Simulation summary

compound; case; theory; remark; shortest Al–Si interatomic distance involving the solute [Å]; shortest Al–Mo interatomic distance involving the solute [Å]; shortest Al–C interatomic distance involving the solute [Å]; Bader charge of the Al solute [e]; volume of the Voronoi polyhedron around the Al solute [Å³]
Al substituting for Si at the coincidence interface of tetragonal MoSi2(110) with two sheets of graphene; most stable site, one solute atom per 0.71 nm², matched at 4:13 surface cells, rotated by 13.9°, graphene strained by 2.1% and 1.8%; r2SCAN+rVV10; an idealized interface, with no sites tried inside the graphene; 2.55; 2.67; 3.29; 1.81; 16.7